Calculated properties

* Mg2ZnO3 (P-3m1), point defect O_i: HSE06 hybrid DFT (+/0) thermodynamic transition level above the valence band edge 0.30 eV, (+/0) thermodynamic transition level below the conduction band edge 4.67 eV, (0/2-) thermodynamic transition level above the valence band edge 4.06 eV, (0/2-) thermodynamic transition level below the conduction band edge 0.90 eV
* C17H16N2 (P-1), N vacancy, site 2i at 0.17 0.87 0.19: r2SCAN+rVV10 with HSE06 band edges (+/0) thermodynamic transition level above the valence band edge 0.36 eV, (+/0) thermodynamic transition level below the conduction band edge 3.22 eV, (0/-) thermodynamic transition level above the valence band edge 3.06 eV, (0/-) thermodynamic transition level below the conduction band edge 0.52 eV
* Ba2CaF6 (Immm), La on Ca's site, in the growth that favours it most: r2SCAN with HSE06 band edges (remark: further charges may be stable) E_form (EF at midgap) -2.97 eV
* Zn4P6N12Se (I-43m), (100)-oriented surface, terminated by 4 N, with 2 Zn beneath: r2SCAN meta-GGA WF 6.18 eV
* Sr2GeO4 (P21/c), point defect O_i: r2SCAN with HSE06 band edges emission FWHM at 300 K for electron capture in charge state -1 0.88 eV
* Mg2SnGeN4 (Pmn21), point defect C_N, site 4b at 0.23 0.82 0.11: r2SCAN with HSE06 band edges (remark: further charges may be stable) 0–0 transition energy for hole capture starting from charge state -1 1.85 eV, structural relaxation energy after a defect of charge -1 captures a hole 0.51 eV, mean phonon energy of the q → q + 1 hole-capture transition with q = -1 58 meV, Huang–Rhys factor (lower bound) for hole capture in the -1 charge state 8.8, crossing-point barrier for nonradiative multiphonon hole capture by the center in charge state -1 0.89 eV, free-to-bound emission peak (radiative hole capture, initial q = -1) 1.34 eV
* DySBr (Pmmn), (001)-oriented surface, Br-terminated, with Dy beneath: r2SCAN+rVV10 (remark: 4f levels left out) energy per unit area to cleave the crystal 14.1 meV Å⁻², direction-averaged surface stress (tensile positive) 0.2 N/m
* theta-Al2O3 (C2/m), Si on Al's site next to a vacancy of Al: HSE06 hybrid DFT (remark: the host may rearrange around Si_Al–v_Al(0)) pairing energy (energy cost of separating the pair) for Si_Al^{+} + V_Al^{-} ⇌ (Si_Al-V_Al)^{0} 0.38 eV
* Cu3Ga3Te4Se2 (C2), point defect Se_Te, site 4c at 0.08 0.75 0.09, in the growth that favours it most: r2SCAN+rVV10 with HSE06 band edges defect formation energy at the valence band maximum (q = 0) -0.01 eV
* BaAl4S7 (Pmn21), point defect S_Al, site 4b at 0.25 0.18 0.42: r2SCAN with HSE06 band edges (remark: further charges may be stable) (0/-) thermodynamic transition level above the valence band edge 1.45 eV, (0/-) thermodynamic transition level below the conduction band edge 2.70 eV, (-/3-) thermodynamic transition level above the valence band edge 2.49 eV, (-/3-) thermodynamic transition level below the conduction band edge 1.67 eV
* SrCoF5 (C2/c), (11-2)-oriented surface, F-terminated, with F, F and Sr beneath, from the bulk band edges: r2SCAN+U E_vac − E_VBM 8.68 eV
* chalcopyrite ZnSiSb2, point defect V_Sb, in the growth that favours it most: r2SCAN+rVV10 with HSE06 band edges defect formation energy at the valence band maximum (q = -2) 2.96 eV, defect formation energy at the valence band maximum (q = -3) 3.89 eV
* Cu2InGaTe2Se2 (C2), point defect Co_Cu, site 2b at 0 0.27 0.5: r2SCAN+rVV10 with HSE06 band edges (remark: further charges may be stable) emission FWHM at 300 K for electron capture in charge state +1 0.20 eV
* La2Cu3Ga (Fmmm), (111)-oriented surface, CuGa-terminated, with 2 La beneath: r2SCAN meta-GGA WF 3.50 eV
* zinc-blende GaAs (F-43m), interstitial P, in the growth that favours it most: r2SCAN with HSE06 band edges defect formation energy at the valence band maximum (q = 0) 3.72 eV, defect formation energy at the valence band maximum (q = -1) 4.70 eV, defect formation energy at the valence band maximum (q = -2) 6.60 eV, defect formation energy at the valence band maximum (q = -3) 7.96 eV
* Mn3CrO6 (R-3), (11-20)-oriented surface, O-terminated, with Mn beneath, from the bulk band edges: r2SCAN+U E_vac − E_VBM 4.84 eV